{"compound": "rhombohedral CaCO3(10-11)/hexagonal CuAlO2(11-20)", "method": "r2SCAN+rVV10", "work per unit area to separate the interface into two free surfaces [J m-2]": 0.922, "minimum distance across the interface d_min [Å]": 1.86, "interface dipole potential step ΔV [eV]": -1.41}
{"compound": "fcc Ag(100)/orthorhombic SiSe2(110)", "method": "r2SCAN+rVV10", "remark": "this method failed a lab check: work of separation", "work per unit area to separate the interface into two free surfaces [J m-2]": 0.407}